Computed values

Calculations on Y2PbC (space group P6_3/mmc, no. 194) (on the lattice of Y2SnC) with HISS yield a density of states within about 0.2 eV of the Fermi level of 0.283 states/eV per atom.

Calculations on TaNbMo12 (space group R-3) (+1.5% biaxial strain in the (0001) plane, other dimensions held) with SevenNet-l3i5 (machine-learned potential) yield an energy relative to the unstrained cell of 12.32 meV/atom and a mean in-plane stress, positive in tension of 7.813 GPa.

Calculations on SiI3At (space group Pmn2_1, no. 31) (at 6 GPa) with HSE06+D3 yield a lattice constant a of 7.710 Å, a lattice constant b of 6.641 Å, a lattice constant c of 6.325 Å, a density of 6.346 g/cm³, a mean distance to the nearest neighbour of 2.420 Å and a shortest distance from Si to its first shell of neighbours of 2.400 Å.

Calculations on CdZn4O5 (space group I4/mmm, no. 139) (-1% biaxial strain in the (001) plane) with MACE-MPA-0 (machine-learned potential) yield a volume of 10.9 Å³ per atom.

With SevenNet-l3i5 (machine-learned potential), we obtain for PtNi2In4 (space group R-3m) a shear modulus (Hill average) of 20.68 GPa, a Young's modulus (Hill average) of 57.83 GPa, an elastic constant C11 of 112.0 GPa, an elastic constant C12 of 86.50 GPa, an elastic constant C13 of 82.74 GPa and an elastic constant C33 of 122.8 GPa.

Calculations on BaPd3Ge (space group Imma, no. 74) with vdW-DF-cx (remark: doubtful: it includes the strain energy of another functional's geometry) yield a formation energy of -0.61 eV per atom.

With r²SCAN+D4, we obtain for In4P3Bi (space group I-42m, no. 121) (remark: doubtful: it includes the strain energy of another functional's geometry) a formation energy of -0.24 eV per atom.

With GGA-PBEsol, we obtain for Rh2Co (space group C2/m, no. 12) (+0.75% uniaxial strain along [010]) a density of states within about 0.2 eV of the Fermi level of 1.408 states/eV per atom, a spin polarisation near the Fermi level of 11.67 %, a largest spin moment on one atom of 1.856 μB, an energy relative to the unstrained cell of 0.745 meV/atom and a uniaxial stress, positive in tension of 2.592 GPa.